DFT results

We ran DFT-r2SCAN on the Mo-doped Σ3 (112)[1-10] symmetric tilt grain boundary of fcc Cu (substituting for Cu, 3.19 solute atoms per nm²) (remark: the functionals differ on the solute's moment) and found that its magnetic moment of the Mo solute is 0.60 μB.